Calculated properties

r²SCAN run on Pd3Al (Pm-3m) finished: ρ = 9.91 g cm⁻³, decomposition energy ΔEd (compound minus competing phases) = 50 meV/atom, cohesive energy of the solid = 4.57 eV atom⁻¹, total DOS at the Fermi energy = 0.74 per eV per atom